Calculated properties

* BaAgBiS3 in P21/m: r²SCAN+rVV10 bulk modulus 49 GPa
* MnSn in P6/mmm: r²SCAN bulk modulus 63 GPa
* Zr5Si4 in P41212: r²SCAN bulk modulus 140 GPa
* Ca2Mg3Zn3Ge3 in P-62m: r²SCAN bulk modulus 58 GPa
* BaCu2BiSb in P4/nmm: r²SCAN+rVV10 bulk modulus 63 GPa
* NbVB in I4/mmm: r²SCAN bulk modulus 243 GPa
* Ba4LaIn5 in P4/mmm: r²SCAN bulk modulus 28 GPa
* quaternary Heusler MnCoNiSn: r²SCAN bulk modulus 154 GPa
* La3ScMg2 in P4/mmm: r²SCAN bulk modulus 35 GPa
* SrMgSn in P63mc: r²SCAN bulk modulus 36 GPa
* BaSrAl4O8 in Imm2: r²SCAN bulk modulus 91 GPa
* Sr2Mg3In2 in C2/m: r²SCAN bulk modulus 33 GPa
* Nb2RuTe4 in C2/m: r²SCAN bulk modulus 89 GPa
* Lu2Au in Pnma: r²SCAN bulk modulus 80 GPa
* C22H18O8Zn in C2: r²SCAN+rVV10 bulk modulus 13 GPa
* Ti3Ni2Ga4 in C2/m: r²SCAN bulk modulus 139 GPa